Relaxed structures from a DFT study of an In vacancy near the interface of Al2O3 on In-terminated InP(001)

They can include metastable forms and reference structures, such as a clean host or a free molecule. Learned potentials proposed many of the starting structures, and made any amorphous part.

A periodic cell (Al58H2In55O98P48, charge -2, net moment 1 μB), relaxed in r2SCAN:
261
Lattice="11.8136 0 0 0 11.8136 0 0.3338 0.4991 31.6408" pbc="T T T"
In 6.464 5.704 0.015
In 0.495 0.146 0.073
In 8.991 3.043 0.131
O 7.857 10.856 0.101
In 2.76 3.293 0.207
In 11.51 6.291 0.162
In 6.042 0.069 0.406
In 8.907 9.238 0.872
In 2.93 9.108 1.018
P 4.506 4.764 1.526
P 7.399 1.797 1.683
P 10.276 4.653 1.681
P 7.302 7.502 1.749
P 1.531 1.73 1.816
P 1.347 7.422 1.834
P 10.622 10.794 1.833
P 4.544 10.67 2.035
In 5.885 3.3 3.127
In 8.953 0.328 3.18
In 11.813 3.219 3.175
In 3.061 6.088 3.2
In 8.839 6.115 3.233
In 11.842 9.134 3.291
In 2.961 0.353 3.381
In 5.971 9.012 3.351
P 4.53 1.808 4.718
P 10.352 1.8 4.722
P 1.539 4.643 4.661
P 7.367 4.671 4.713
P 10.343 7.612 4.684
P 7.492 10.599 4.654
P 4.408 7.61 4.755
P 1.531 10.583 4.769
In 5.991 0.256 6.147
In 0.065 6.157 6.128
In 11.827 0.281 6.179
In 2.997 3.214 6.202
In 8.874 3.239 6.207
In 5.933 6.16 6.214
In 8.912 9.123 6.181
In 2.988 9.125 6.251
P 10.389 4.72 7.625
P 7.412 7.67 7.645
P 4.495 10.623 7.641
P 10.364 10.609 7.649
P 1.511 1.74 7.652
P 7.423 1.734 7.655
P 4.459 4.686 7.672
P 1.487 7.633 7.652
In 2.996 0.264 9.136
In 5.959 3.22 9.145
In 11.851 3.238 9.129
In 2.968 6.158 9.129
In 8.925 6.208 9.112
In 11.82 9.118 9.131
In 8.901 0.277 9.151
In 5.939 9.142 9.15
P 4.465 1.756 10.587
P 10.373 1.777 10.591
P 1.483 4.728 10.614
P 7.468 4.719 10.56
P 4.458 7.619 10.566
P 10.372 7.654 10.63
P 1.481 10.602 10.566
P 7.418 10.617 10.602
In 2.902 9.044 12.012
In 5.969 0.316 12.091
In 11.833 0.279 12.076
In 2.992 3.248 12.06
In 8.952 3.3 12.105
In 5.989 6.181 12.053
In 8.877 9.137 12.104
In 11.829 6.176 12.163
P 4.408 10.54 13.338
P 1.471 1.815 13.492
P 7.437 1.863 13.51
P 4.523 4.694 13.491
P 10.312 10.665 13.532
P 7.427 7.634 13.56
P 1.458 7.683 13.628
P 10.392 4.72 13.684
In 2.992 0.254 14.786
In 5.938 9.24 14.903
In 8.86 0.378 15.04
In 3.013 6.121 14.97
In 5.933 3.252 15.105
In 11.645 9.133 15.091
In 11.895 3.219 15.194
In 8.912 6.241 15.182
P 4.906 1.152 16.182
P 1.392 10.781 16.328
P 7.046 10.996 16.334
P 2.093 4.248 16.409
P 4.518 7.657 16.401
P 10.399 1.726 16.613
P 7.446 4.651 16.639
P 10.322 7.714 16.721
In 2.829 9.112 17.521
In 8.569 9.345 17.535
In 6.269 6.501 17.903
In 3.463 1.784 18.069
In 0.224 0.418 18.165
In 9.006 3.162 18.271
In 1.612 5.662 18.354
O 1.456 7.705 18.37
O 7.104 8.228 18.572
O 1.481 1.987 18.778
H 9.847 4.455 19.061
O 8.225 1.582 19.197
O 4.445 3.191 19.207
O 2.362 10.04 19.337
O 8.443 10.258 19.465
O 3.35 5.893 19.687
O 3.861 0.664 19.849
Al 1.065 8.631 19.831
O 0.771 4.586 19.948
O 6.013 5.821 19.931
Al 4.627 4.708 19.982
Al 6.889 9.349 19.962
O 11.219 9.283 19.986
O 5.267 9.949 20.066
O 11.463 11.744 20.089
Al 1.137 2.876 20.261
Al 3.731 10.746 20.301
Al 9.979 10.656 20.327
Al 4.372 2.143 20.816
O 11.904 7.126 20.829
Al 7.994 1.401 20.898
O 11.402 2.458 21.012
O 6.249 2.098 21.12
O 2.317 8.296 21.125
Al 3.114 6.786 21.185
O 2.586 2.901 21.284
O 9.539 0.453 21.413
Al 0.454 5.553 21.377
O 7.143 8.206 21.391
Al 6.195 6.688 21.512
O 4.762 3.98 21.602
Al 10.878 8.404 21.583
O 8.514 3.081 21.734
O 9.512 9.659 21.748
Al 11.342 0.76 21.771
O 3.038 10.652 22.028
Al 10.242 3.263 22.126
Al 6.706 3.618 22.111
O 7.316 11.894 22.124
O 2.132 5.627 22.155
O 4.55 6.864 22.169
O 10.907 4.918 22.34
O 4.285 1.132 22.394
O 6.918 5.407 22.527
O 1.187 0.912 22.556
Al 3.049 4.047 22.613
Al 2.112 9.237 22.635
O 9.781 7.405 22.651
Al 8.376 8.591 22.71
O 0.298 9.123 22.704
Al 5.976 1.008 22.78
Al 8.935 11.464 23.013
Al 2.814 12.152 22.982
O 10.826 11.517 23.33
O 10.934 2.37 23.492
O 6.47 2.642 23.568
Al 10.221 6.01 23.607
O 1.569 3.723 23.783
O 2.834 8.079 23.813
O 4.109 4.724 23.89
O 8.46 9.972 23.94
Al 0.965 2.047 23.954
Al 3.76 6.534 23.97
Al 11.754 10.249 24.043
O 7.528 7.679 24.054
O 8.769 1.09 24.169
Al 7.25 5.964 24.208
O 1.74 10.312 24.333
O 8.928 5.165 24.437
O 2.738 1.242 24.539
O 6.117 0.399 24.584
O 11.667 6.351 24.598
Al 7.273 1.718 24.8
Al 1.125 5.083 24.883
O 5.214 6.785 24.927
Al 10.242 1.601 25.074
Al 2.351 8.941 25.286
Al 8.105 8.926 25.33
O 12.024 1.422 25.428
Al 5.004 4.618 25.405
O 6.758 4.764 25.415
O 2.56 5.922 25.417
O 10.944 9.538 25.444
O 6.294 9.537 25.627
O 9.379 7.572 25.787
Al 8.47 4.104 25.901
Al 11.308 7.746 25.886
Al 3.658 1.41 26.04
O 10.14 3.282 26.01
Al 6.04 11.229 26.048
O 4.569 2.991 26.137
Al 5.35 8.129 26.078
O 7.745 2.484 26.265
O 1.193 8.277 26.421
O 3.679 8.721 26.412
O 9.691 0.445 26.506
O 0.985 4.264 26.473
O 4.533 11.825 26.737
O 8.537 9.702 26.937
Al 10.215 10.5 26.894
Al 0.728 0.951 26.996
O 4.463 5.325 27.057
Al 11.365 3.554 27.249
Al 2.578 5.066 27.151
O 11.049 6.508 27.207
O 2.364 1.434 27.303
Al 9.285 6.622 27.258
O 6.514 7.444 27.288
O 12.036 11.153 27.25
O 8.606 5.026 27.449
O 6.9 12.058 27.416
Al 8.384 1.272 27.587
Al 2.554 8.056 27.78
Al 4.782 3.633 27.895
O 11.524 1.966 28.065
O 1.893 6.391 28.14
Al 5.513 6.312 28.304
Al 7.622 8.834 28.284
O 3.037 3.775 28.388
O 10.778 9.41 28.434
Al 5.35 12.155 28.516
O 4.859 2.062 28.628
Al 12.047 6.103 28.561
O 4.11 7.527 28.597
O 6.128 4.608 28.671
O 8.811 7.45 28.688
O 6.071 9.677 28.677
O 8.543 2.657 28.779
O 11.624 4.404 28.833
Al 0.38 10.346 28.78
Al 3.041 1.905 28.931
Al 7.857 4.237 28.912
O 1.967 9.501 28.886
O 9.183 12.103 29.043
O 3.655 11.929 29.329
Al 10.634 1.196 29.42
Al 5.143 8.545 29.603
Al 9.992 8.382 29.689
O 11.443 7.088 29.81
O 8.455 9.524 29.799
O 11.77 11.689 29.909
O 6.096 7.084 29.956
Al 2.994 10.495 29.982
Al 7.998 11.195 29.985
O 6.409 12.033 30.009
O 1.732 2.14 30.154
Al 0.553 3.475 30.171
O 8.118 4.833 30.612
O 10.904 2.457 30.735
O 4.147 9.376 30.74
H 4.305 2.954 30.902
O 1.272 4.726 31.187
O 10.38 8.442 31.439
O 2.1 10.85 31.446

A periodic cell (Al58H2In55O98P48, charge -2, net moment 1 μB), relaxed in r2SCAN:
261
Lattice="11.8136 0 0 0 11.8136 0 0.3338 0.4991 31.6408" pbc="T T T"
In 0.378 0.135 0.035
O 7.531 10.626 0.018
In 6.459 5.603 0.056
In 9.001 3.036 0.233
In 2.714 3.214 0.223
In 11.591 6.196 0.182
In 5.948 0.099 0.334
In 8.818 9.145 0.648
In 2.885 9.151 0.994
P 4.466 4.692 1.524
P 7.362 1.742 1.675
P 10.289 4.639 1.733
P 7.284 7.439 1.727
P 10.497 10.721 1.723
P 1.457 1.671 1.809
P 1.369 7.416 1.825
P 4.505 10.692 2.024
In 5.858 3.245 3.133
In 8.916 0.262 3.157
In 11.794 3.174 3.206
In 3.061 6.071 3.195
In 8.817 6.1 3.24
In 11.767 9.117 3.214
In 5.948 8.996 3.286
In 2.906 0.325 3.383
P 7.452 10.561 4.641
P 10.309 1.744 4.71
P 4.484 1.776 4.721
P 1.526 4.627 4.654
P 7.339 4.639 4.704
P 4.404 7.6 4.734
P 10.322 7.6 4.674
P 1.46 10.544 4.735
In 5.958 0.225 6.136
In 11.858 6.141 6.114
In 11.794 0.249 6.175
In 2.974 3.201 6.205
In 8.846 3.204 6.193
In 5.914 6.142 6.2
In 2.948 9.103 6.213
In 8.885 9.103 6.171
P 1.483 1.719 7.641
P 7.392 1.708 7.646
P 10.365 4.696 7.606
P 1.465 7.615 7.642
P 7.392 7.649 7.64
P 4.455 10.595 7.623
P 4.44 4.675 7.668
P 10.333 10.587 7.651
In 2.974 0.248 9.124
In 8.876 0.262 9.147
In 5.941 3.206 9.137
In 11.83 3.224 9.117
In 2.949 6.148 9.122
In 8.91 6.189 9.101
In 5.912 9.127 9.134
In 11.802 9.101 9.124
P 4.446 1.742 10.579
P 10.353 1.766 10.585
P 1.463 4.716 10.605
P 7.453 4.704 10.554
P 4.439 7.608 10.563
P 10.354 7.637 10.624
P 1.462 10.589 10.561
P 7.392 10.602 10.595
In 5.979 6.174 12.044
In 2.889 9.038 12.009
In 5.953 0.309 12.085
In 11.819 0.273 12.069
In 2.978 3.241 12.05
In 8.941 3.293 12.101
In 8.861 9.129 12.094
In 11.817 6.169 12.158
P 4.394 10.536 13.34
P 1.458 1.81 13.488
P 7.426 1.857 13.507
P 4.512 4.689 13.483
P 10.297 10.658 13.526
P 7.414 7.629 13.558
P 1.446 7.678 13.627
P 10.38 4.716 13.683
In 2.981 0.254 14.786
In 5.932 9.241 14.9
In 8.855 0.376 15.037
In 3.012 6.122 14.964
In 5.926 3.254 15.099
In 11.635 9.134 15.088
In 11.892 3.222 15.189
In 8.904 6.242 15.181
P 4.9 1.152 16.177
P 1.377 10.788 16.331
P 7.045 10.993 16.337
P 2.092 4.252 16.408
P 4.513 7.663 16.405
P 10.397 1.728 16.609
P 7.436 4.656 16.641
P 10.314 7.717 16.722
In 2.822 9.125 17.519
In 8.573 9.356 17.548
In 6.274 6.521 17.903
In 3.468 1.801 18.064
In 0.223 0.438 18.175
In 9.011 3.171 18.262
In 1.63 5.677 18.349
O 1.457 7.717 18.384
O 7.111 8.24 18.594
O 1.491 2.003 18.782
H 9.857 4.462 19.052
O 8.252 1.585 19.201
O 4.456 3.207 19.205
O 2.373 10.053 19.341
O 8.459 10.267 19.483
O 3.374 5.915 19.686
O 3.872 0.681 19.845
Al 1.072 8.647 19.843
O 6.032 5.838 19.936
O 0.796 4.61 19.951
Al 4.647 4.724 19.978
O 11.225 9.3 20.01
Al 6.903 9.366 19.981
O 5.281 9.965 20.083
O 11.473 11.762 20.103
Al 1.155 2.897 20.263
Al 9.992 10.675 20.345
Al 3.743 10.764 20.3
Al 4.384 2.159 20.81
Al 8.016 1.411 20.9
O 11.916 7.15 20.852
O 11.415 2.482 21.003
O 6.267 2.106 21.116
O 2.333 8.315 21.132
Al 3.143 6.812 21.181
O 2.606 2.927 21.289
O 9.556 0.471 21.431
Al 0.484 5.575 21.381
O 7.163 8.226 21.416
Al 6.218 6.705 21.514
O 4.793 3.998 21.598
Al 10.892 8.428 21.606
O 8.531 3.099 21.729
Al 11.351 0.792 21.785
O 9.522 9.691 21.784
O 3.052 10.676 22.028
Al 10.259 3.285 22.119
Al 6.722 3.633 22.103
O 7.332 11.898 22.122
O 2.163 5.654 22.157
O 4.576 6.9 22.175
O 10.937 4.935 22.34
O 4.3 1.152 22.387
O 6.954 5.423 22.522
O 1.197 0.93 22.554
Al 3.075 4.073 22.619
Al 2.129 9.264 22.636
O 9.794 7.425 22.675
Al 8.387 8.609 22.742
O 0.316 9.152 22.717
Al 5.993 1.027 22.761
Al 2.826 0.366 22.977
Al 8.946 11.464 23.024
O 10.831 11.542 23.367
O 10.95 2.368 23.472
O 6.492 2.661 23.562
Al 10.271 6.027 23.609
O 1.585 3.749 23.786
O 2.855 8.114 23.822
O 4.143 4.773 23.876
Al 0.984 2.067 23.956
Al 3.779 6.574 23.958
O 8.465 9.978 23.98
O 7.54 7.681 24.092
Al 11.776 10.276 24.059
O 8.77 1.1 24.174
Al 7.348 5.951 24.188
O 1.765 10.354 24.334
O 8.986 5.154 24.429
O 2.743 1.304 24.517
O 6.115 0.415 24.553
O 11.713 6.376 24.594
Al 7.275 1.731 24.798
Al 1.152 5.097 24.895
O 5.192 6.798 24.991
Al 10.262 1.584 25.056
Al 2.384 8.991 25.289
O 12.038 1.434 25.429
Al 5.027 4.749 25.411
O 6.799 4.801 25.416
O 2.597 5.924 25.427
Al 8.131 8.924 25.376
O 10.971 9.54 25.45
O 6.308 9.56 25.684
O 9.418 7.554 25.808
Al 8.496 4.085 25.896
Al 11.361 7.764 25.897
Al 3.631 1.517 26.027
O 10.155 3.268 25.981
Al 5.988 11.26 26.006
O 4.547 3.103 26.128
Al 5.372 8.144 26.13
O 7.736 2.477 26.285
O 1.242 8.302 26.417
O 3.714 8.797 26.414
O 9.698 0.418 26.499
O 0.994 4.297 26.49
O 4.499 11.909 26.698
Al 10.261 10.485 26.916
Al 0.708 0.987 27.021
O 8.596 9.664 26.992
Al 2.615 5.115 27.147
O 4.511 5.413 27.111
Al 11.359 3.565 27.245
O 11.134 6.502 27.198
O 2.338 1.529 27.29
Al 9.378 6.571 27.26
O 12.056 11.173 27.251
O 6.583 7.509 27.356
O 6.848 12.051 27.377
O 8.68 4.982 27.451
Al 8.372 1.196 27.567
Al 2.604 8.13 27.796
Al 4.801 3.718 27.886
O 11.474 1.981 28.073
O 1.983 6.448 28.149
O 3.053 3.853 28.398
Al 5.581 6.348 28.352
Al 7.813 8.732 28.358
O 10.877 9.353 28.415
Al 5.305 0.477 28.464
Al 0.326 6.097 28.549
O 4.834 2.154 28.599
O 6.217 4.612 28.646
O 4.22 7.68 28.584
O 8.944 7.357 28.728
O 8.724 2.598 28.76
O 11.633 4.42 28.828
Al 0.388 10.397 28.801
Al 3.016 1.993 28.919
Al 7.942 4.173 28.916
O 1.994 9.562 28.877
O 6.428 9.705 29.011
O 9.035 11.996 29.026
O 3.634 11.998 29.277
Al 10.418 1.258 29.384
Al 10.165 8.306 29.718
Al 5.255 8.588 29.694
O 11.596 7.081 29.816
O 8.702 9.443 29.892
Al 7.753 10.989 29.869
O 11.648 11.742 29.875
O 6.335 12.158 29.934
O 6.101 7.05 30.017
Al 3.017 10.559 29.962
O 1.709 2.172 30.141
Al 0.496 3.463 30.174
O 8.134 4.751 30.626
O 10.85 2.46 30.748
O 4.191 9.469 30.729
H 4.276 2.869 30.93
O 1.24 4.705 31.2
O 2.064 10.886 31.393
O 10.475 8.307 31.496

A periodic cell (Al58H2In55O98P48, charge -2, net moment 1 μB), relaxed in r2SCAN:
261
Lattice="11.8136 0 0 0 11.8136 0 0.3338 0.4991 31.6408" pbc="T T T"
In 0.449 0.157 0.017
O 7.909 10.862 0.065
In 9.039 3.103 0.213
In 11.487 6.323 0.199
In 2.749 3.402 0.314
In 6.096 0.067 0.401
In 8.915 9.25 0.95
In 2.921 9.138 1.015
P 4.426 4.918 1.584
P 7.373 1.849 1.699
P 1.46 1.762 1.803
P 10.261 4.728 1.764
P 7.214 7.619 1.792
P 1.304 7.495 1.874
P 10.602 10.859 1.863
P 4.515 10.739 2.024
In 5.809 3.395 3.102
In 8.912 0.384 3.218
In 11.798 3.268 3.226
In 8.751 6.221 3.247
In 2.976 6.135 3.276
In 11.808 9.204 3.334
In 2.921 0.427 3.375
In 5.957 9.127 3.408
P 4.466 1.903 4.741
P 7.303 4.742 4.731
P 10.284 7.693 4.732
P 7.439 10.718 4.749
P 10.303 1.867 4.766
P 1.454 4.719 4.759
P 4.356 7.706 4.789
P 1.495 10.668 4.805
In 5.922 0.377 6.195
In 11.78 0.353 6.219
In 8.811 3.323 6.227
In 5.875 6.243 6.232
In 11.796 6.241 6.198
In 8.862 9.207 6.233
In 2.946 3.301 6.259
In 2.945 9.207 6.289
P 1.449 1.819 7.711
P 7.359 1.843 7.715
P 4.403 4.795 7.738
P 10.309 4.793 7.692
P 1.432 7.727 7.709
P 7.35 7.749 7.701
P 4.429 10.728 7.692
P 10.312 10.696 7.72
In 2.935 0.358 9.193
In 8.83 0.371 9.195
In 5.885 3.312 9.201
In 11.769 3.302 9.179
In 2.926 6.288 9.199
In 8.852 6.283 9.168
In 5.878 9.244 9.179
In 11.785 9.212 9.19
P 1.445 4.788 10.635
P 7.39 4.801 10.634
P 4.405 1.837 10.665
P 10.291 1.847 10.681
P 4.388 7.794 10.666
P 10.308 7.751 10.677
P 1.429 10.706 10.657
P 7.317 10.739 10.665
In 2.93 3.337 12.126
In 11.804 6.25 12.133
In 5.897 6.278 12.079
In 8.808 9.266 12.106
In 5.884 0.414 12.207
In 11.768 0.356 12.159
In 8.802 3.323 12.179
In 2.905 9.272 12.166
P 4.523 4.739 13.528
P 1.455 1.838 13.584
P 10.336 4.781 13.633
P 1.435 7.754 13.617
P 7.355 7.766 13.56
P 10.223 10.738 13.626
P 7.292 1.943 13.7
P 4.316 10.8 13.659
In 3.015 6.203 14.902
In 8.922 6.38 15.049
In 5.907 9.323 14.983
In 8.741 0.426 15.144
In 11.774 3.241 15.106
In 11.566 9.087 15.055
In 2.889 0.475 15.262
In 5.661 3.194 15.389
P 1.894 4.42 16.36
P 4.503 7.68 16.421
P 1.197 10.718 16.363
P 7.454 4.798 16.462
P 7.109 10.885 16.563
P 10.384 1.757 16.726
P 10.436 7.557 16.698
In 3.46 2.431 17.247
In 2.802 9.166 17.446
In 8.732 9.2 17.469
In 9.217 3.682 17.832
In 6.269 6.498 17.858
In 0.374 0.414 18.235
In 1.546 5.728 18.373
O 1.499 7.757 18.372
P 5.911 0.72 18.582
O 7.322 8.058 18.559
O 1.661 1.941 18.765
O 4.385 3.104 19.125
O 7.292 0.863 19.267
O 2.538 10.063 19.341
H 9.647 4.31 19.372
O 8.575 10.135 19.423
O 3.34 5.854 19.645
O 4.734 0.372 19.669
Al 1.159 8.65 19.835
O 0.777 4.54 19.922
Al 4.615 4.666 19.888
O 6.015 5.753 19.878
Al 7.097 9.149 19.93
O 11.317 9.244 20.001
O 5.438 9.641 20.06
O 11.505 11.701 20.131
Al 1.186 2.828 20.189
Al 3.968 10.491 20.323
Al 10.063 10.572 20.317
Al 4.381 2.206 20.786
O 11.973 7.065 20.817
O 11.435 2.406 20.933
Al 7.881 1.255 20.99
O 6.239 2.134 21.127
O 2.398 8.266 21.102
Al 3.147 6.724 21.166
O 9.474 0.401 21.316
O 2.607 2.825 21.258
Al 0.476 5.485 21.372
O 7.27 8.053 21.374
O 4.729 3.963 21.525
Al 6.222 6.607 21.47
O 8.524 2.961 21.62
Al 10.953 8.34 21.579
O 9.562 9.585 21.73
Al 11.348 0.742 21.781
Al 10.265 3.194 22.042
O 3.187 10.568 22.001
Al 6.741 3.582 22.114
O 2.158 5.567 22.128
O 4.586 6.805 22.139
O 4.26 1.062 22.248
O 7.243 11.833 22.165
O 10.914 4.843 22.309
O 1.225 0.817 22.532
O 6.934 5.338 22.504
Al 3.058 4.001 22.595
O 9.865 7.346 22.647
Al 2.184 9.184 22.626
Al 8.448 8.498 22.709
O 0.372 9.078 22.683
Al 5.909 0.962 22.827
Al 8.938 11.387 22.994
Al 2.837 12.049 22.974
O 10.82 11.436 23.246
O 10.959 2.229 23.369
O 6.474 2.581 23.553
Al 10.256 5.942 23.605
O 1.584 3.662 23.75
O 2.886 8.026 23.797
Al 1.025 1.97 23.922
O 4.153 4.654 23.859
O 8.482 9.904 23.91
Al 3.802 6.472 23.972
O 7.577 7.614 24.036
Al 11.795 10.216 24.009
O 8.771 1.038 24.109
Al 7.241 5.917 24.203
O 1.818 10.293 24.264
O 8.933 5.098 24.371
O 2.809 1.198 24.491
O 11.712 6.275 24.574
O 6.075 12.17 24.577
Al 7.281 1.647 24.794
Al 1.167 5.02 24.881
O 5.274 6.726 24.897
Al 10.27 1.531 25.021
Al 2.403 8.912 25.263
Al 8.132 8.864 25.318
O 12.056 1.317 25.359
Al 5.031 4.538 25.399
O 6.787 4.68 25.379
O 2.615 5.856 25.389
O 10.991 9.497 25.403
O 6.312 9.474 25.587
O 9.437 7.51 25.746
Al 8.523 4.038 25.834
O 10.207 3.228 25.891
Al 11.357 7.7 25.864
Al 3.673 1.355 26.044
Al 6.019 11.15 26.04
O 4.611 2.917 26.117
Al 5.382 8.065 26.084
O 7.8 2.421 26.231
O 1.237 8.238 26.368
O 3.718 8.68 26.385
O 9.713 12.175 26.412
O 1.024 4.206 26.453
O 4.516 11.746 26.721
O 8.561 9.637 26.907
Al 10.248 10.438 26.891
Al 0.723 0.917 26.981
O 4.518 5.266 27.044
Al 11.369 3.538 27.219
Al 2.616 5.022 27.164
O 11.108 6.485 27.198
Al 9.343 6.575 27.237
O 6.576 7.372 27.245
O 12.051 11.11 27.231
O 2.365 1.404 27.275
O 8.72 4.946 27.367
O 6.895 12.012 27.354
Al 8.428 1.144 27.511
Al 2.582 8.027 27.774
Al 4.84 3.572 27.886
O 11.501 1.942 27.994
O 1.912 6.361 28.119
Al 5.599 6.239 28.3
Al 7.633 8.767 28.267
O 3.09 3.732 28.361
O 10.788 9.383 28.431
O 4.15 7.471 28.549
Al 5.352 12.088 28.516
O 4.876 1.999 28.61
O 6.262 4.501 28.578
Al 12.071 6.084 28.59
O 6.059 9.604 28.623
O 8.808 2.535 28.66
O 8.847 7.402 28.653
Al 8.015 4.104 28.824
O 11.655 4.376 28.801
Al 0.361 10.364 28.805
Al 3.044 1.878 28.925
O 1.957 9.476 28.857
O 9.177 11.978 28.948
O 3.656 11.887 29.307
Al 10.498 1.293 29.36
Al 5.156 8.475 29.602
Al 9.989 8.357 29.694
O 11.446 7.076 29.824
O 8.429 9.455 29.776
O 6.131 7.013 29.921
O 11.694 11.741 29.866
Al 2.992 10.453 29.964
Al 8.017 11.132 29.972
O 6.43 11.975 29.985
O 1.718 2.124 30.112
Al 0.556 3.468 30.181
O 8.352 4.718 30.437
O 10.895 2.473 30.73
O 4.137 9.326 30.719
H 4.23 3.066 30.916
O 1.245 4.749 31.175
O 10.363 8.465 31.444
O 2.062 10.838 31.397
In 6.968 6.107 31.619
